Calculations on rhombohedral AlGaPAs [R3m] (ε_[0001] = -3%, uniaxial) with SCAN0 yield a calculated band-gap energy of 2.7 eV.
With HISS, we obtain for tetragonal CdCN2 [I-42d] ((100) in-plane biaxial strain of +1.5%) a calculated minimum direct energy gap of 4.781 eV, a strain-induced change in total energy of 1.700 meV/atom and an average in-plane normal stress (+ tensile, − compressive) of 1.111 GPa.